First-principles data

According to rev-vdW-DF2//r2SCAN+rVV10, the reaction HfCp(NMe2)3 → C11H22HfN3* + H* (by C-H scission; HfCp(NMe2)3 = (cyclopentadienyl)tris(dimethylamido)hafnium) at a full inhibitor layer of butyltrihydroxysilane (bound by Si(nBu)(OH)3 → SiC4H11O3* + ½ H2; 5.1 per nm²) on bare Ru(0001) (1.57 nm² cell) (remark: not checked against measurements; from a constrained structure, not a true saddle) has a transition-state level, with the zero of energy at the separated reactants of 6.40 eV, an activation barrier from the adsorbed state of 7.04 eV and an ETS(inhibited) − ETS(uninhibited), each at its best site of 8.73 eV.

At the r2SCAN+rVV10 level, the reaction Hf(NMe2)4 → Hf(NMe2)3* + NMe2* (Hf(NMe2)4 = tetrakis(dimethylamido)hafnium) at a full inhibitor layer of dichlorodimethylsilane (bound by SiMe2Cl2 → SiC2H6* + 2 Cl*; 2.0 per nm²) on bare W(110) (1.48 nm² cell) (remark: the inhibitors move aside, over an unknown barrier) shows a QTAIM charge of the reacting W atom at the transition state of 0.38 e, a QTAIM charge of the reacting Hf atom at the transition state of 2.42 e and a QTAIM charge of the reacting N atom at the transition state of -1.20 e.

At the ωB97M-V//r2SCAN+rVV10 level, tris(methylcyclopentadienyl)yttrium adsorbed on a full inhibitor layer of aniline (bound by aniline + OH* → C6H6N* + H2O; 4.2 per nm²), less one molecule per cell, on amorphous HfO₂ with 6.7 OH/nm² (A = 1.19 nm² per cell) (remark: not checked against measurements; one patch of a glass that a learned potential made) shows a molecular adsorption energy (negative if bound) of -1.16 eV.

At the r2SCAN+rVV10 level, the reaction O-[C10H23Si]* + HfCl4 → O-HfCl3* + [C10H23Si]Cl at a full inhibitor layer of (dimethylamino)dimethyl(octyl)silane (bound by SiMe2(nOct)(NMe2) + H* → SiC10H23* + C2H7N; 2.8 per nm²) on amorphous SiO2 with 4.1 OH per nm² (1.45 nm² cell) (remark: an unconfirmed saddle; one patch of a glass that a learned potential made; the slab has a lower form) shows a QTAIM charge of the reacting O atom at the transition state of -1.55 e, a QTAIM charge of the reacting Si atom at the transition state of 2.88 e, a QTAIM charge of the reacting Hf atom at the transition state of 2.52 e and a QTAIM charge of the reacting Cl atom at the transition state of -0.67 e.